(101̄0) Ir₂B₃ surface in #194, thickness t = 10.7 Å by r²SCAN+D3(BJ)-ATM → density of electronic states g(E) within roughly 0.2 eV on either side of the Fermi level 0.235 states/eV per atom
Ag₂KCsF₆ in #97 by DFT-LDA → computed bandgap 0.00 eV
GeSiCSn in Pmc21, Ga substituting for Si, 1 in 8 by TM (remark: doubtful: it includes the strain energy of another functional's geometry) → energy of substitution 0.50 eV
LuH2O2Cl in P21/m, (010) surface, 6.9 Å film by HSE06 hybrid DFT → ionization energy 8.20 eV
(0001) Rh₉TaPu₂ surface in #164, thickness t = 13.6 Å by r2SCAN meta-GGA (remark: doubtful) → surface energy 1.85 J/m^2
Ga₂Mg₃Si₃N₈ in #81, neutral vacant magnesium site (Va_Mg) (site 2 of 2), 32-atom host supercell by B3PW91 (remark: doubtful) → computed largest gap near EF 1.796 eV
(110) BiCa₂As surface in #123, thickness t = 5.0 Å by DFT (PBEsol) → surface energy 0.52 J/m^2
GaAl₃Pt₁₀Y₂ in #38 by SOGGA11 → density of electronic states g(E) within roughly 0.4 eV on either side of the Fermi level 0.235 states/eV per atom
K₂AsHF₆ in #1, neutral vacant fluorine site (Va_F) (site 2 of 6), 30-atom host supercell by DFT (PBEsol) → computed ε(lowest unoccupied) − ε(highest occupied) 1.234 eV
(100) orthorhombic InAgSe₂ surface, thickness t = 3.7 Å by HISS → E_vac − E_CBM 3.38 eV
V₃ScO₆ in #146 by DFT (PBEsol) → cell volume per atom 10.2 A^3/atom
(101) ZnCr₄V₅ surface in #123, thickness t = 11.4 Å by DFT (PBEsol) → density of electronic states g(E) within roughly 0.2 eV on either side of the Fermi level 1.030 states/eV per atom
(100) SnIr₂SrSb surface in #129, thickness t = 6.6 Å by r²SCAN+SOC → density of electronic states g(E) within roughly 0.2 eV on either side of the Fermi level 0.595 states/eV per atom
Bi₂Pt in #164, antimony substitutional on bismuth (Sb_Bi), x_Sb = 5.56% by DFT (PBEsol) → density of electronic states g(E) within roughly 0.4 eV on either side of the Fermi level 0.559 states/eV per atom
Ge6Si5C3 in Cm, neutral C vacancy (next to 1 Ge and 3 Si), 28-atom cell by DFT-LDA → density of electronic states g(E) within roughly 0.4 eV on either side of the Fermi level 0.152 states/eV per atom
Sr2AlNbO6 in I4/m, neutral O vacancy (site 2 of 2), 40-atom cell by DD-r²SCANH → computed largest gap near EF 3.452 eV, computed ε(lowest unoccupied) − ε(highest occupied) 1.971 eV